Computed values

Compound	Case	Method	Remark	Result
amorphous gallium zinc oxide with an atomic Ga:Zn ratio of 5:1	O atom (bonded to 2 Ga and 1 Zn; 3.83 Å from the defect) at interstitial H (charge +1; as a hydroxyl; nearest metals Ga at 2.4 Å, Ga at 2.4 Å, Ga at 2.8 Å, Ga at 3.0 Å and Ga at 3.1 Å)	r²SCAN	such values missed their lab check; a learned potential made the glass	quadrupole coupling C_Q of ¹⁷O 5.30 MHz; field-gradient asymmetry η 0.40
N₂H₄ adsorbed on NH-precovered Mo(321) with 12.6 NH per nm²	cell cross-section 1.11 nm^2	optB88-vdW//rev-vdW-DF2	the same calculation in rev-vdW-DF2 missed its lab check on clean surfaces	adsorption energy (negative if bound) -1.16 eV; change in adsorption energy from the clean surface (positive if weaker) 0.69 eV